DFT results

formula, symmetry, case, method, remark, "carbon 1s initial-state core-level shift (CLS) in binding energy with respect to the pristine crystal, for the one atom with the lower value among 2 inequivalent types 2.0 Å from the center of the defect [eV]", "initial-state C 1s core-level shift (CLS, binding-energy scale) from pristine bulk for one atom in the shell 2.0 Å from the defect center, higher in value of the shell's 2 site classes [eV]", initial-state C 1s core-level binding energy shift relative to the pristine crystal for an atom 2.4 Å from the defect center [eV], initial-state C 1s core-level binding energy shift relative to the pristine crystal for an atom 2.8 Å from the defect center [eV], initial-state C 1s core-level binding energy shift relative to the pristine crystal for an atom 3.0 Å from the defect center [eV], "carbon 1s initial-state core-level shift (CLS) in binding energy with respect to the pristine crystal, for the one atom with the lower value among 2 inequivalent types 3.3 Å from the center of the defect [eV]"
4H-SiC, P63mc, "Pt_{i}, 4H polytype, charge state -2", DFT-r2SCAN, such values missed their lab check, -1.52, -1.16, -0.39, -0.53, -0.86, -0.98